First-principles data

At the r2SCAN level, Lu2Mn2O7 in Fd-3m shows a shear modulus of 126 GPa and a Young's modulus of 318 GPa.

According to HSE06, Ni2GeO4 in Fd-3m has a free path beyond which half of the heat is carried at 300 K by the Boltzmann equation in HSE06 of 188.6 nm and a share of the heat-carrying phonons' scattering that is by four-phonon collisions in HSE06 at 300 K of 3 %.

At the r2SCAN level, monoclinic RbNbO8P2 in P21/c shows a net magnetic moment of 0.00 μB per atom.

At the HSE06 level, triclinic BiN9 in P-1 shows a theoretical least direct gap of 3.14 eV.

At the r2SCAN+rVV10 level, monoclinic Li3SbO4 in P2/c shows a net magnetic moment of 0.00 μB per atom.

According to r2SCAN+rVV10, orthorhombic Tl2Rb2Br5 in Ima2 has a density of 4.44 g/cm³, an energy above competing phases of 88 meV/atom, a cohesive energy of 2.80 eV/atom and a states at Fermi level of 0.12 per eV per atom.

According to HSE06, tetragonal Tm4Na5Si4O16F in I-4 (remark: 4f levels left out) has a theoretical least direct gap of 6.89 eV and a theoretical band gap with spin-orbit coupling of 6.83 eV.

At the PBEsol level, tetragonal In2AuZr5 in P4/mmm shows a volume of 20.8 Å³ per atom.